r2SCAN meta-GGA run on CoBeAl (space group P4/nmm) finished: root-mean-square Fermi velocity = 3.75 10⁵ m/s
r2SCAN meta-GGA run on NiAs-type iron mononitride (space group P6₃/mmc) finished: density = 6.69 g/cm³, energy above competing phases = 161 meV/atom, cohesive energy = 4.70 eV/atom, states at Fermi level = 0.26 per eV per atom
r2SCAN meta-GGA run on Li₂Ag₅In (space group I4/mmm) finished: volume = 17.1 Å³/atom
r2SCAN+rVV10 run on BaLa₂Te₄ (space group P2/m) finished: change of the mean refractive index with pressure = 39.38 10⁻³ per GPa, largest stress-optic coefficient = 16.5 per TPa, largest acousto-optic figure of merit for longitudinal sound = 54.97 10⁻¹⁵ s³/kg, largest Brillouin figure n⁷p²/ρv = 1195 10⁻⁹ m² s/kg
r2SCAN+rVV10 run on Cu₂WTe₄ (space group P-42m) finished: volume = 28.3 Å³/atom
r2SCAN+rVV10 run on Ca₃In₂As₄ (space group Pnnm) finished: mean electron mass = 0.13 m_e
a calculation of effective masses (r2SCAN on HSE06's structure, without spin-orbit coupling) run on Cs2TlSbCl6 (space group Fm-3m) finished: mean hole mass = 0.22 mₑ, density-of-states mass of the electrons = 1.173 mₑ, electron mass in the lightest direction = 0.383 mₑ, electron mass in the heaviest direction = 0.383 mₑ, electrons' distance to the next band at their edge = 0.00 eV, density-of-states mass of the holes = 0.209 mₑ
r2SCAN+rVV10 run on KAgMgTe₂ (space group I-4m2) finished: lattice thermal conductivity in its worst direction at 300 K by the Boltzmann equation in r2SCAN = 0.49 W/(m K), share of the lattice thermal conductivity that is tunnelling between modes at 300 K by the Boltzmann equation in r2SCAN = 10 %, ratio of the best direction's lattice thermal conductivity to the worst's at 300 K by the Boltzmann equation in r2SCAN = 1.73, free path beyond which half of the heat is carried at 300 K by the Boltzmann equation in r2SCAN = 8.7 nm, mean lattice thermal conductivity with one isotope of each element at 300 K by the Boltzmann equation in r2SCAN = 0.74 W/(m K), share of the heat-carrying phonons' scattering that is by four-phonon collisions at 300 K by the Boltzmann equation in r2SCAN = 26 %